Simulation summary

We ran a mean-field microkinetic model on RPBE//rev-vdW-DF2 (worse than guessing on published processes) on the MoO$_{2}$(acac)2/NH$_{3}$ thermal ALD process for Mo on Mo(110) (doses: 10 Pa for 2 s then 100 Pa for 10 s, with 5 s purges, acac: acetylacetonate) (remark: this model missed its lab check; the model has no sink for the precursor's carbon, so any that stays limits growth; no growth of Mo, with solid C favoured; that may be false, as this functional puts deposition too far uphill) and found that its net per-cycle Mo growth at 100 °C is 0.00 atoms/nm² and its net per-cycle Mo growth at 200 °C is 0.00 atoms/nm².